DFT results

Task: estimate the ωB97M-V//ωB97X-D3(BJ) result for the fragmentation of gaseous BCl(OH)2⁺ to B(OH)2⁺ and a neutral Cl atom (remark: not checked against measurements).
Answer: ΔE of dissociation at 0 K 0.55 eV

Task: estimate the ωB97M-V//ωB97X-D3(BJ) result for the gas-phase dissociation HNsBu2⁺ → CH3CH2CHNHCH(CH3)CH2CH3⁺ + CH3 (parent molecule: di-sec-butylamine) (remark: not checked against measurements).
Answer: ΔE of dissociation at 0 K 0.73 eV

Task: estimate the ωB97M-V//ωB97X-D3(BJ) result for the gas-phase dissociation FeCp(CO)2⁺ → FeCp(CO)⁺ + CO (remark: not checked against measurements; a ground state's spin is unsure).
Answer: ΔE of dissociation at 0 K 1.29 eV

Q: What does ωB97M-V//ωB97X-D3(BJ) give for the gas-phase dissociation MgCl(OSiMe3)⁻ → Mg(OSiMe3)⁻ + Cl (remark: not checked against measurements)?
A: The ΔE of dissociation at 0 K is 4.16 eV.